## o-HfO2 [Pca21], W-for-Hf substitution (W_{Hf}), minimum-energy configuration at every charge state
HSE06 hybrid DFT results
remark: not checked against measurements
(+/0) charge transition level above the VBM: 3.43 eV
pressure coefficient of the energy separation from the VBM up to the (+1/0) level: 12 meV/GPa
shift per unit pressure of the (+1/0) trap depth measured from the conduction band edge, EC − ET: -3 meV/GPa